DFT results

When the gas-phase dissociation GeBrI⁻ → GeI + Br⁻ is calculated with ωB97M-V//ωB97X-D3(BJ) (remark: not checked against measurements), the dissociation energy (T = 0 K) is 1.80 eV.

When the breakup of the free negative ion SO2Cl⁻ into SO2⁻ and Cl fragments is calculated with ωB97M-V//ωB97X-D3(BJ) (remark: not checked against measurements), the dissociation energy (T = 0 K) is 3.44 eV.

We ran ωB97M-V//ωB97X-D3(BJ) on the breakup of the free negative ion CFClI⁻ into CClI⁻ and F fragments (remark: not checked against measurements) and found that its dissociation energy (T = 0 K) is 4.68 eV.

When the gas-phase dissociation ReO3Cl⁺ → ReO3⁺ + Cl is calculated with ωB97M-V//ωB97X-D3(BJ) (remark: not checked against measurements), the dissociation energy (T = 0 K) is 2.88 eV.

When the gas-phase dissociation HfMeCl3⁺ → HfCl3⁺ + CH3 is calculated with ωB97M-V//ωB97X-D3(BJ) (remark: not checked against measurements), the dissociation energy (T = 0 K) is 1.37 eV.

When the gas-phase dissociation Ir(hfac)(CO)⁻ → Ir(CO) + hfac⁻ (hfac: hexafluoroacetylacetonato) is calculated with ωB97M-V//ωB97X-D3(BJ) (remark: not checked against measurements), the dissociation energy (T = 0 K) is 2.10 eV.

We ran ωB97M-V//ωB97X-D3(BJ) on the gas-phase dissociation Hf(CF3)(OMe)3⁺ (rearranged) → Hf(CF3)(OMe)2 + OCH3⁺ (rearranged) (remark: not checked against measurements) and found that its dissociation energy (T = 0 K) is 3.90 eV.

When the gas-phase dissociation SiCl2(OSiH3)⁻ → SiCl2 + SiH3O⁻ is calculated with ωB97M-V//ωB97X-D3(BJ) (remark: not checked against measurements), the dissociation energy (T = 0 K) is 3.24 eV.

We ran ωB97M-V//ωB97X-D3(BJ) on the breakup of the free negative ion BH2(CF3)⁻ into BH(CF3)⁻ and H fragments (remark: not checked against measurements; a ground state's spin is unsure) and found that its dissociation energy (T = 0 K) is 4.35 eV.

We ran ωB97M-V//ωB97X-D3(BJ) on the reaction AsF2Cl⁺(g) → AsFCl⁺(g) + F(g) (remark: not checked against measurements) and found that its dissociation energy (T = 0 K) is 2.05 eV.

We ran ωB97M-V//ωB97X-D3(BJ) on the gas-phase fragmentation of the rearranged TaClBr4⁺ cation to Br⁺ and neutral TaClBr3 (remark: not checked against measurements; far from the other functionals) and found that its dissociation energy (T = 0 K) is 5.00 eV.

We ran ωB97M-V//ωB97X-D3(BJ) on the splitting of CoI(CO)⁺ in vacuum into neutral CoI and the CO cation (remark: not checked against measurements; a ground state's spin is unsure) and found that its dissociation energy (T = 0 K) is 7.30 eV.

We ran ωB97M-V//ωB97X-D3(BJ) on the gas-phase dissociation Sn(CH2Ph)Cl3⁺ → SnCl3⁺ + CH2Ph (remark: not checked against measurements) and found that its dissociation energy (T = 0 K) is 2.50 eV.

When the gas-phase dissociation Si(OMe)(OEt)⁺ → Si(OMe) + OEt⁺ (rearranged) is calculated with ωB97M-V//ωB97X-D3(BJ) (remark: not checked against measurements), the dissociation energy (T = 0 K) is 2.57 eV.

We ran ωB97M-V//ωB97X-D3(BJ) on the gas-phase dissociation CoCp(C2H4)⁻ → CoCp⁻ + C2H4 (remark: not checked against measurements; a structure keeps a stray imaginary mode) and found that its dissociation energy (T = 0 K) is 1.54 eV.

When the gas-phase dissociation Ta(NtBu)(NEtMe)⁻ → Ta(NtBu)⁻ + NEtMe is calculated with ωB97M-V//ωB97X-D3(BJ) (remark: not checked against measurements), the dissociation energy (T = 0 K) is 3.95 eV.